Calculated properties

SrMg3Ag9 (C2/m) was studied in DFT (r2SCAN), where its resistivity × MFP, worst axis equals 14.4 ×10⁻¹⁶ Ω m². Ce2MgGe2 (P4/mbm) was studied in DFT (r2SCAN), where its magnitude of CQ(Ge) equals 48.0 MHz and its highest ν_NQR(Ge) equals 7.46 MHz. HfRhZn11 (C2/m) was studied in DFT (r2SCAN), where its bare plasma frequency ωpl equals 4.31 eV, its r.m.s. Fermi speed equals 5.65 ×10⁵ m/s, its ρλ equals 16.2 ×10⁻¹⁶ Ω m², its smallest principal plasma frequency equals 4.01 eV, its maximum plasma energy ħω_p equals 4.71 eV and its ρλ product along the best axis equals 14.7 ×10⁻¹⁶ Ω m². Rb3BiCl6 (P2_1/c) was studied in r2SCAN+rVV10 shifted to the HSE06 gap, where its static index of refraction (electronic only) equals 1.74, its optical dielectric constant equals 3.02, its index of refraction at 589 nm equals 1.78, its static electronic birefringence equals 0.009, its birefringence at 589 nm equals 0.011 and its Abbe's number equals 25. Within DFT (r2SCAN), La4Ni3Al16 (P4/mmm) is found to have an interband ε2 at 3 eV of 18 and an interband ε2 at 5 eV of 7.2. Within DFT (r2SCAN), ScPtAl5 (P4/mmm) is found to have an interband ε2 at 3 eV of 13 and an interband ε2 at 5 eV of 8.4. C10H14N2O4S (P-1) was studied in r2SCAN+rVV10 shifted to the HSE06 gap, where its static index of refraction (electronic only) equals 1.70, its optical dielectric constant equals 2.88, its index of refraction at 589 nm equals 1.74, its static electronic birefringence equals 0.346, its birefringence at 589 nm equals 0.407 and its Abbe's number equals 22. FeRh2Cu (P4/mmm) was studied in DFT (r2SCAN) (remark: metallic, and in good metals electrons carry most of the heat), where its Pugh's ratio B/G equals 2.71, its longitudinal elastic wave velocity (vl) equals 5.49 km s⁻¹, its shear sound velocity equals 2.73 km s⁻¹, its mean sound velocity vm equals 3.07 km s⁻¹, its T_Debye equals 388 K and its κ_min equals 1.1 W/mK. Ni2Ga3 (P-3m1) was studied in DFT (r2SCAN), where its interband ε2 averaged over 800–2500 nm equals 15. Fr2CaZn3F12 (R-3m) was studied in DFT (r2SCAN), where its mean Bader basin volume V_Bader of Fr equals 41.1 Å^3, its mean Bader basin volume V_Bader of Ca equals 11.8 Å^3, its mean Bader basin volume V_Bader of Zn equals 7.5 Å^3 and its mean Bader basin volume V_Bader of F equals 14.9 Å^3. C14H10F2O4S2 (P-1) was studied in r2SCAN+rVV10, where its DOS effective mass md* of the conduction band equals 7.9 mₑ, its Nc at room temperature equals 5.6e+20 per cm³, its energy distance from the lowest conduction band to the next equals 0.08 eV, its hole effective mass equals 9.8 mₑ, its effective hole mass for density of states calculations equals 7.5 mₑ and its Nv at room temperature equals 5.1e+20 per cm³. Within DFT (r2SCAN), LaMg9Pt2 (I4_1/amd) is found to have a ΔEf of -0.42 eV atom⁻¹. Ti3Zn2In (P4/mmm) was studied in DFT (r2SCAN), where its volume dependence of the magnetic moment, ∂ln m/∂ln V equals 0.94 and its bulk modulus equals 109 GPa. Within DFT (r2SCAN), Cs2TlYbF6 (Fm-3m) is found to have a zz component of the Cs electric-field-gradient tensor in its principal axis system of 0.37 ×10²¹ V/m², a Cs quadrupolar asymmetry parameter ηQ of 0.00, a magnitude of CQ(Cs) of 0.031 MHz, a highest ν_NQR(Cs) of 0.007 MHz, a zz component of the Tl electric-field-gradient tensor in its principal axis system of -1.14 ×10²¹ V/m² and a Tl quadrupolar asymmetry parameter ηQ of 0.00. Cs3Pb2CeSe6 (C2/m) was studied in r2SCAN+rVV10, where its bare plasma frequency ωpl equals 1.42 eV, its r.m.s. Fermi speed equals 2.12 ×10⁵ m/s, its ρλ equals 54.3 ×10⁻¹⁶ Ω m², its smallest principal plasma frequency equals 0.42 eV, its maximum plasma energy ħω_p equals 1.75 eV and its ρλ product along the best axis equals 36.3 ×10⁻¹⁶ Ω m². VOF2 (C2) was studied in r2SCAN+U, where its spontaneous magnetization equals 0.078 T. Within r2SCAN+SOC, HgTeF6 (P-31c) is found to have a VB spin splitting of 0.00 meV, a spin-splitting parameter α of the valence band of 0.00 eV Å, a spin-splitting energy ΔE (CB) of 0.00 meV and a k-linear conduction-band spin-splitting coefficient of 0.00 eV Å. Within r2SCAN+rVV10 shifted to the HSE06 gap, KIn2NpI6 (R3) is found to have an index of refraction at 589 nm for light polarized perpendicular to the c-axis of 2.13 and an index of refraction for c-polarized light (589 nm) of 2.11. Within r2SCAN+rVV10, C24H20AlCl4P (I-4) is found to have a NN C–H separation of 1.08 Å, a shortest C–C bond length of 1.39 Å, a NN C–P separation of 1.79 Å and a NN Al–Cl separation of 2.15 Å. RbCaBiCl6 (P-31c) was studied in r2SCAN+rVV10, where its in-plane (ab) electron effective mass equals 2.9 mₑ and its effective electron mass in the c direction equals 14 mₑ. Sc12RuAl3 (P4/mmm) was studied in DFT (r2SCAN), where its number of electrons outside the atoms per formula unit equals 0.56. AgBSe2 (C2/c) was studied in DFT (r2SCAN), where its ΔEf equals -0.10 eV atom⁻¹. MnPdTe4 (C2/m) was studied in r2SCAN+rVV10, where its ΔEf equals -0.35 eV atom⁻¹. Within DFT (r2SCAN), Li2PtAl2 (R-3m) is found to have a CIE L* of 81, an a* value of -2, a b* coordinate in CIELAB colour space of 22 and a chroma C* of 22.